Calculations on BaAlBO4 (No. 146) with HSE06 yield an electronic part of the relative permittivity (εel) of 2.78, a min ω_opt(Γ) of 64 cm⁻¹ and a highest phonon frequency at Γ with the non-analytical term correction of 1073 cm⁻¹.

Calculations on CrTi2O5 (No. 2) with HSE06, on the structure from r²SCAN+U yield an electronic part of the relative permittivity (εel) of 5.48.

Calculations on Zn2GeS4 (No. 82) with r2SCAN yield an electronic part of the relative permittivity (εel) of 5.71, a min ω_opt(Γ) of 100 cm⁻¹, a highest phonon frequency at Γ with the non-analytical term correction of 414 cm⁻¹ and a largest eigenvalue of the static dielectric tensor of 8.81.

Calculations on ordered Mg0.5Cd0.5Te (No. 115) with HSEsol yield an electronic part of the relative permittivity (εel) of 6.00, a min ω_opt(Γ) of 46 cm⁻¹ and a highest phonon frequency at Γ with the non-analytical term correction of 284 cm⁻¹.

With r²SCANh, we obtain for La2Bi4O9 (No. 5) an electronic part of the relative permittivity (εel) of 5.18, a min ω_opt(Γ) of 60 cm⁻¹ and a highest phonon frequency at Γ with the non-analytical term correction of 618 cm⁻¹.

Calculations on MnReF6 (No. 148) with HSE06, on the structure from r²SCAN+U yield an electronic part of the relative permittivity (εel) of 2.39.

With r2SCAN, we obtain for RbCu3O2 (P-3m1) an electronic part of the relative permittivity (εel) of 4.55, a min ω_opt(Γ) of 43 cm⁻¹, a highest phonon frequency at Γ with the non-analytical term correction of 644 cm⁻¹, a lowest polar phonon frequency of 43 cm⁻¹ and a zero-frequency birefringence of 1.229.

Calculations on silver metasilicate (Ag2SiO3) (No. 19) with r2SCAN yield an electronic part of the relative permittivity (εel) of 4.34, a min ω_opt(Γ) of 37 cm⁻¹ and a highest phonon frequency at Γ with the non-analytical term correction of 1031 cm⁻¹.

Calculations on CaHgO2 (No. 166) with r²SCAN0 yield an electronic part of the relative permittivity (εel) of 3.54, a min ω_opt(Γ) of 124 cm⁻¹ and a highest phonon frequency at Γ with the non-analytical term correction of 771 cm⁻¹.

Calculations on SrTa6O16 (No. 8) with r²SCANh yield an electronic part of the relative permittivity (εel) of 4.62, a min ω_opt(Γ) of 39 cm⁻¹ and a highest phonon frequency at Γ with the non-analytical term correction of 974 cm⁻¹.

With HSE06, on the structure from r²SCAN+U, we obtain for CdNi2TeO6 (No. 146) an electronic part of the relative permittivity (εel) of 4.22.

Experiment gives InAs (F-43m) an electronic permittivity of 12.31 (zincblende). Calculations on zinc-blende indium(III) arsenide (No. 216) with HSEsol yield an electronic part of the relative permittivity (εel) of 12.06, a min ω_opt(Γ) of 220 cm⁻¹ and a highest phonon frequency at Γ with the non-analytical term correction of 242 cm⁻¹.

Calculations on dmitryivanovite (calcium monoaluminate) with r²SCANh yield an electronic part of the relative permittivity (εel) of 2.74, a min ω_opt(Γ) of 76 cm⁻¹ and a highest phonon frequency at Γ with the non-analytical term correction of 946 cm⁻¹.

With r2SCAN, we obtain for Cd3BeSe4 (No. 121) an electronic part of the relative permittivity (εel) of 6.34, a min ω_opt(Γ) of 50 cm⁻¹, a highest phonon frequency at Γ with the non-analytical term correction of 461 cm⁻¹ and an average frequency of the IR-active modes of 146 cm⁻¹.

Calculations on lithium titanosilicate (Li2TiSiO5) (No. 62) with r2SCAN yield an electronic part of the relative permittivity (εel) of 3.34, a wavenumber of the softest optical phonon of 111 cm⁻¹, a highest phonon frequency at Γ with the non-analytical term correction of 1060 cm⁻¹ and a 1/ε∞ − 1/ε_0 of 0.2034.

Calculations on Hf7SiO16 (No. 1) with PBE0 yield an electronic part of the relative permittivity (εel) of 4.15, a min ω_opt(Γ) of 63 cm⁻¹ and a highest phonon frequency at Γ with the non-analytical term correction of 834 cm⁻¹.

With r2SCAN, we obtain for GeSiSe3 (C2/m) an electronic part of the relative permittivity (εel) of 7.20.

With r2SCAN, we obtain for ZnInAlSe4 (No. 82) an electronic part of the relative permittivity (εel) of 6.16, a min ω_opt(Γ) of 74 cm⁻¹, a highest phonon frequency at Γ with the non-analytical term correction of 380 cm⁻¹ and an average frequency of the IR-active modes of 136 cm⁻¹.

Calculations on diantimony trioxide (Sb2O3) (No. 227) with r²SCANh yield an electronic part of the relative permittivity (εel) of 3.91, a min ω_opt(Γ) of 65 cm⁻¹ and a highest phonon frequency at Γ with the non-analytical term correction of 813 cm⁻¹.

With r²SCANh, we obtain for lutetium stannate (Lu2Sn2O7) (No. 227) an electronic part of the relative permittivity (εel) of 3.88, a min ω_opt(Γ) of 53 cm⁻¹ and a highest phonon frequency at Γ with the non-analytical term correction of 781 cm⁻¹.

Calculations on stannite Cu2CdSiTe4 (I-42m) with HSE06 yield an electronic part of the relative permittivity (εel) of 9.00, a min ω_opt(Γ) of 45 cm⁻¹ and a highest phonon frequency at Γ with the non-analytical term correction of 376 cm⁻¹.

With HSE06, we obtain for erbium pyrosilicate (Er2Si2O7) (No. 12) an electronic part of the relative permittivity (εel) of 2.95, a min ω_opt(Γ) of 90 cm⁻¹ and a highest phonon frequency at Γ with the non-analytical term correction of 1165 cm⁻¹.

With HSE06, on the structure from r²SCAN+U, we obtain for Mn4Ta2O9 (No. 165) an electronic part of the relative permittivity (εel) of 4.28.

Calculations on ordered Hf0.75Zr0.25O2 (No. 1) with r2SCAN yield an electronic part of the relative permittivity (εel) of 4.62, a min ω_opt(Γ) of 112 cm⁻¹, a highest phonon frequency at Γ with the non-analytical term correction of 804 cm⁻¹ and an average frequency of the IR-active modes of 304 cm⁻¹.

With r²SCANh, we obtain for YTiSbO6 (P312) an electronic part of the relative permittivity (εel) of 4.07, a min ω_opt(Γ) of 116 cm⁻¹ and a highest phonon frequency at Γ with the non-analytical term correction of 750 cm⁻¹.

With r2SCAN, we obtain for ilmenite-type MgSnO3 (R-3) an electronic part of the relative permittivity (εel) of 3.57, a min ω_opt(Γ) of 160 cm⁻¹, a highest phonon frequency at Γ with the non-analytical term correction of 693 cm⁻¹ and an average frequency of the IR-active modes of 357 cm⁻¹.

With r2SCAN, we obtain for BaAu2SiSe4 (No. 23) an electronic part of the relative permittivity (εel) of 6.83.

Calculations on HoTiTaO6 (No. 14) with r²SCANh yield an electronic part of the relative permittivity (εel) of 4.55, a min ω_opt(Γ) of 68 cm⁻¹ and a highest phonon frequency at Γ with the non-analytical term correction of 878 cm⁻¹.

Calculations on CdAlSbTe (No. 160) with HSE06+D3 yield an electronic part of the relative permittivity (εel) of 8.49, a min ω_opt(Γ) of 36 cm⁻¹ and a highest phonon frequency at Γ with the non-analytical term correction of 338 cm⁻¹.

Calculations on CrN2 (P63/mmc) with r2SCAN yield an electronic part of the relative permittivity (εel) of 24.14, a min ω_opt(Γ) of 226 cm⁻¹, a highest phonon frequency at Γ with the non-analytical term correction of 1201 cm⁻¹ and an average frequency of the IR-active modes of 700 cm⁻¹.

Calculations on Mg7Al22O40 (No. 8) with r²SCAN0 yield an electronic part of the relative permittivity (εel) of 2.81, a min ω_opt(Γ) of 72 cm⁻¹ and a highest phonon frequency at Γ with the non-analytical term correction of 953 cm⁻¹.

Calculations on V3MoO6 (No. 146) with HSE06, on the structure from r²SCAN+U+rVV10 yield an electronic part of the relative permittivity (εel) of 6.72.